Computed values

1. FrGaP (Immm), (100) surface, 3.9 Å film: r2SCAN+SOC (remark: doubtful: it includes the strain energy of another functional's geometry) surface formation energy 0.46 J/m2
2. Pb3Sn2Se5 (lead tin selenide) (R-3m, rhombohedral), (11-20) surface, 6.4 Å film: PET-OMAD-S (machine-learned potential) surface formation energy 0.58 J/m2
3. Y8FeGa2 (C2/m), (110) surface, 14.3 Å film: r²SCAN surface formation energy 1.03 J/m2
4. Hf2Mo2C3 (hafnium molybdenum carbide) (C2/m, monoclinic), (001) surface, 15.6 Å film: GGA-PBEsol surface formation energy 2.56 J/m2
5. Ti3Cu2O (titanium copper oxide) (P4132, cubic), (001) surface, 8.3 Å film: r2SCAN+rVV10 surface formation energy 2.46 J/m2
6. In2Au2Sn intermetallic (P21/m, monoclinic), (010) surface, 4.7 Å film: r2SCAN+SOC (remark: doubtful: it includes the strain energy of another functional's geometry) surface formation energy 0.69 J/m2
7. ScAl2 intermetallic (P6/mmm, hexagonal), (11-20) surface, 8.9 Å film: LDA (remark: doubtful: it includes the strain energy of another functional's geometry) surface formation energy 1.54 J/m2
8. (010)-oriented CoFeLa2CGe2 surface (Cm, monoclinic), 10.1 Å film: LDA (remark: doubtful: it includes the strain energy of another functional's geometry) surface formation energy 1.87 J/m2
9. MgZnS2 (magnesium zinc sulfide) (Pmc21, orthorhombic), (010) surface, 6.8 Å film: mBEEF (remark: doubtful: it includes the strain energy of another functional's geometry) surface formation energy 0.58 J/m2
10. FrMnBr3 (francium manganese bromide) (P63/mmc, hexagonal), (10-10) surface, 6.6 Å film: GGA-PBEsol (remark: not the ground state) surface formation energy 0.10 J/m2
11. (010)-oriented K3F2Br surface (Immm, orthorhombic), 13.1 Å film: PET-MAD-S 1.6 (machine-learned potential) surface formation energy 0.24 J/m2
12. V2TaNbO8 (Immm), (010) surface, 9.8 Å film: SCAN+rVV10 (remark: doubtful: it includes the strain energy of another functional's geometry) surface formation energy 1.28 J/m2
13. CoPd3Ni4 intermetallic (I4/mmm, tetragonal), (100) surface, 3.7 Å film: PBEsol+SOC (remark: doubtful: it includes the strain energy of another functional's geometry) surface formation energy 2.16 J/m2
14. (001)-oriented C54 TiGe2 surface, 8.7 Å film: PET-OMat-S (machine-learned potential) surface formation energy 1.33 J/m2
15. Tl3In2I5 (thallium indium iodide) (C2/m, monoclinic), (110) surface, 9.2 Å film: r2SCAN+SOC (remark: doubtful: it includes the strain energy of another functional's geometry) surface formation energy 0.14 J/m2
16. V5RhPt4 intermetallic (P4/mmm, tetragonal), (110) surface, 3.8 Å film: HSE12s (remark: doubtful: it includes the strain energy of another functional's geometry) surface formation energy 2.69 J/m2